Simulation summary

According to r2SCAN+rVV10, orthorhombic ordered Sb2Se1.5S1.5 (space group Pmc2_1) has an E_form of -0.30 eV per atom.
According to DFT (r2SCAN), L21 Co2NbGa has an E_form of -0.34 eV per atom.